First-principles data

According to PET-MAD-S 1.6 (machine-learned potential), Al2GaAs3 (Cmc21) has an enthalpy of formation of -0.55 eV atom⁻¹.
According to PET-OMat-S (machine-learned potential), TaWMoP3 (R3) has an enthalpy of formation of -0.65 eV atom⁻¹.
At the vdW-DF-cx level, BiGa4Sb3 (I4mm) (remark: doubtful: it includes the strain energy of another functional's geometry) shows an enthalpy of formation of 0.05 eV atom⁻¹.
According to SOGGA, CdP2 (cadmium diphosphide) (I4122) has an enthalpy of formation of -0.08 eV atom⁻¹.
At the r²SCAN level, Sr2MgS3 (P-3m1) shows an enthalpy of formation of -2.13 eV atom⁻¹.
At the PET-OMat-S (machine-learned potential) level, Ti2MoAl (Fm-3m) shows an enthalpy of formation of -0.32 eV atom⁻¹.
At the HSE level, Pb3Si5 (Pmm2) shows an enthalpy of formation of 0.34 eV atom⁻¹.
According to PET-OMat-S (machine-learned potential), Li9NTe3 (Pm-3m) has an enthalpy of formation of -0.84 eV atom⁻¹.
At the r2SCAN+D3(BJ)-ATM level, B8P3As4Sb (Pm) (remark: doubtful: it includes the strain energy of another functional's geometry) shows an enthalpy of formation of -0.15 eV atom⁻¹.
At the r²SCAN level, HfZr3B4 (Cm) shows an enthalpy of formation of -0.74 eV atom⁻¹.
At the HSE level, AgMgBa (P4/nmm) shows an enthalpy of formation of -0.19 eV atom⁻¹.
According to GGA-PBEsol, YVOSe2 (C2/m) has an enthalpy of formation of -1.87 eV atom⁻¹.
At the HSE level, Gd4Pd3PtBi4 (P-43m) shows an enthalpy of formation of -1.16 eV atom⁻¹.
According to GGA-PBEsol, Au2CuY (P4/mmm) has an enthalpy of formation of -0.37 eV atom⁻¹.
According to AM05, Ag3Zn2Mg3 (P-62m) has an enthalpy of formation of -0.09 eV atom⁻¹.
According to r²SCAN, AlSbO4 (P2/c) has an enthalpy of formation of -2.30 eV atom⁻¹.
At the GGA-PBEsol level, GaAl2As2Sb (Imm2) shows an enthalpy of formation of -0.29 eV atom⁻¹.
At the r²SCAN level, Pd2PtFe3 (Cmmm) shows an enthalpy of formation of -0.20 eV atom⁻¹.
At the GGA-PBEsol level, Ba3B2Sn3O12 (P-62m) shows an enthalpy of formation of -2.35 eV atom⁻¹.
At the r²SCAN level, Mg2Zn3Se5 (R3m) shows an enthalpy of formation of -1.08 eV atom⁻¹.
According to HSE, Cd2SnO4 (cadmium stannate) (C2/m) has an enthalpy of formation of -1.28 eV atom⁻¹.
At the LDA level, Cd3ZnMg2Se3Te3 (Cm) (remark: doubtful: it includes the strain energy of another functional's geometry) shows an enthalpy of formation of -0.61 eV atom⁻¹.
At the HSE level, GaIn3N2SbAs (Cm) shows an enthalpy of formation of 0.04 eV atom⁻¹.
At the GGA-PBEsol level, ordered Mg0.2Hg0.4Zn0.4Se (I-4m2) shows an enthalpy of formation of -0.57 eV atom⁻¹.